When an O atom (bonded to 1 In, 1 Ga and 2 Zn; 2.85 Å from the defect) at an O vacancy holding one H (charge -1; as H on metal; the missing O was bonded to 1 In, 1 Ga and 1 Zn; nearest metals In at 1.8 Å, Zn at 1.9 Å, Ga at 2.1 Å, In at 2.7 Å and In at 3.5 Å) in amorphous InGaZnO4 is calculated with r2SCAN meta-GGA (remark: such values missed their lab check; a learned potential made the glass; it may ionize in a larger cell; metals trap two of the electrons, and in HSE06 such forms are almost never as stable as charge +1), the ¹⁷O NMR quadrupolar coupling parameter C_Q is -1.26 MHz and the quadrupole asymmetry parameter η is 0.10. We ran LAK on r²SCAN geometries on an O atom (bonded to 4 In; 3.51 Å from the defect) at an O vacancy (charge 0; the missing O was bonded to 1 In, 2 Ga and 1 Zn; nearest metals In at 1.7 Å, Ga at 2.0 Å, Zn at 2.1 Å, Ga at 2.2 Å and In at 3.7 Å) in amorphous In-Ga-Zn-O (In:Ga:Zn = 3:1:2) (remark: such values missed their lab check; a learned potential made the glass; it may ionize in a larger cell) and found that its ¹⁷O NMR quadrupolar coupling parameter C_Q is -2.60 MHz. We ran LAK on r²SCAN geometries on an O atom (bonded to 1 In, 1 Ga and 2 Zn; to 1 In, 1 Ga and 1 Zn without the defect; 3.95 Å from the defect) at an O vacancy holding one H (charge +1; as H on metal; the missing O was bonded to 2 In and 2 Zn; nearest metals In at 1.9 Å, Zn at 2.5 Å, In at 2.6 Å, Zn at 3.0 Å and Zn at 3.4 Å) in amorphous In-Ga-Zn-O (In:Ga:Zn = 1:1:2) (remark: such values missed their lab check; a learned potential made the glass) and found that its ¹⁷O NMR quadrupolar coupling parameter C_Q is -2.56 MHz.